First-principles data

the gas-phase dissociative ionization e⁻ + GeCl4(PMe3) → GeCl4⁺ + PMe3 + 2 e⁻ | PBE0-D3(BJ)//ωB97X-D3(BJ) (remark: not checked against measurements) | 0 K thermochemical threshold energy 11.68 eV